{"compound": "Ta5B2P (0 0 1) surface", "space_group": "I4/mcm", "system": "terminated by a half layer of P over 2 Ta", "method": "r2SCAN meta-GGA", "displacement of surface phosphorus atoms away from the middle of the slab [Å]": -0.20}
{"compound": "Pr(SO4)Cl (1 1 -2) surface", "space_group": "P21/c", "system": "terminated by O over O", "method": "r2SCAN meta-GGA", "displacement of surface oxygen atoms away from the middle of the slab [Å]": -0.33}
{"compound": "MnGa2F6 (0 1 0) surface", "space_group": "C2/c", "system": "terminated by 2 F over 2 F", "method": "r2SCAN+U", "displacement of surface fluorine atoms away from the middle of the slab [Å]": 0.07}
{"compound": "K2Fe(SO4)F3 (1 1 0) surface", "space_group": "Pbcn", "system": "terminated by a half layer of O over K", "method": "r2SCAN+U", "displacement of surface oxygen atoms away from the middle of the slab [Å]": 0.05}
{"compound": "RbCd(CO3)F (0001) surface", "space_group": "P-6m2", "system": "terminated by a half layer of RbF over CdCO3", "method": "r2SCAN meta-GGA", "displacement of surface rubidium atoms away from the middle of the slab [Å]": 0.02, "displacement of surface fluorine atoms away from the middle of the slab [Å]": -0.18}
{"compound": "Sr3Ge2As4 (0 1 0) surface", "space_group": "P21/c", "system": "terminated by Sr2As over As", "method": "r2SCAN+rVV10", "displacement of surface arsenic atoms away from the middle of the slab [Å]": 0.11}
{"compound": "Y2Rh3Pt", "space_group": "R-3m", "system": "(10-11) surface, ending in half a plane of Rh over Y", "method": "r2SCAN meta-GGA", "displacement of surface rhodium atoms away from the middle of the slab [Å]": -0.05}
{"compound": "lime (CaO)", "system": "(1 0 0) surface, terminated by CaO over CaO", "method": "r2SCAN meta-GGA", "displacement of surface calcium atoms away from the middle of the slab [Å]": -0.03, "displacement of surface oxygen atoms away from the middle of the slab [Å]": -0.05}
{"compound": "hafnium selenite (1 0 -2) surface", "space_group": "P21/c", "system": "terminated by O over O and O", "method": "r2SCAN meta-GGA", "displacement of surface oxygen atoms away from the middle of the slab [Å]": -0.01}
{"compound": "Zr3Zn (1 1 0) surface", "space_group": "Pm-3n", "system": "terminated by a half layer of Zn over Zr", "method": "r2SCAN meta-GGA", "displacement of surface zinc atoms away from the middle of the slab [Å]": -0.31}
{"compound": "Nb4N5", "space_group": "I4/m", "system": "(001) surface, ending in Nb4N5 over Nb4N5", "method": "r2SCAN meta-GGA", "displacement of surface niobium atoms away from the middle of the slab [Å]": -0.13}
{"compound": "beta-sodium metaaluminate (1 0 0) surface", "system": "terminated by O over NaAl", "method": "r2SCAN meta-GGA", "displacement of surface oxygen atoms away from the middle of the slab [Å]": -0.09}
{"compound": "BaGe(AsO4)2 (0 0 1) surface", "space_group": "C2/m", "system": "terminated by a half layer of Ba over O", "method": "r2SCAN meta-GGA", "displacement of surface barium atoms away from the middle of the slab [Å]": -0.35}
{"compound": "La2In (11-20) surface", "space_group": "P-6m2", "system": "terminated by La2In over La2In", "method": "r2SCAN meta-GGA", "displacement of surface indium atoms away from the middle of the slab [Å]": -0.07}
{"compound": "Y8CuAl3 (10-10) surface", "space_group": "P63mc", "system": "terminated by a half layer of Y over Y", "method": "r2SCAN meta-GGA", "displacement of surface yttrium atoms away from the middle of the slab [Å]": -0.36}
{"compound": "CuNiO2 (1 1 0) surface", "space_group": "C2/m", "system": "terminated by O over CuNi", "method": "r2SCAN+U", "displacement of surface oxygen atoms away from the middle of the slab [Å]": -0.16}